compound  symmetry  method  remark  energy of mixing from VNi3 and VCu3 in the I4/mmm structure [meV/atom]
V₂CuNi₅  #65  SevenNet-l3i5 (machine-learned potential)  doubtful: the cell and its end members may not have kept one structure  5.526